- ErGa3 on AlGaN2(000-1): r²SCAN interface energy 1.03 J m⁻²
- TlMnZrF7 in Cmcm, no. 63: r2SCAN with spin–orbit coupling magnetocrystalline anisotropy K 0.018 MJ/m³, MAE 0.017 meV per magnetic atom
- VPdAu in I4mm, 197Au Mössbauer spectrum: r²SCAN electric quadrupole splitting at the gold nucleus 0.28 mm/s, main component Vzz of the EFG tensor at Au 2.67 ×10²¹ V/m², Au-site field-gradient asymmetry parameter 0.13
- V2MoRu3 in P4/mmm: r2SCAN with spin–orbit coupling magnetocrystalline anisotropy K 0.093 MJ/m³, MAE 0.024 meV per magnetic atom